Computed values

## Ga2AlAs2P (space group Imm2)
r2SCAN results
longitudinal wave speed cL in a polycrystal: 5.762 km s⁻¹
S-wave velocity of the polycrystalline material: 3.373 km s⁻¹
θD^el: 397.7 K

## W3TaC2N2 (space group No. 8), +0.8% uniaxial strain along [001]
r2SCAN results
maximum first-shell C–neighbour separation r_max: 2.229 Å
mean strain normal to the load axis: -0.187 %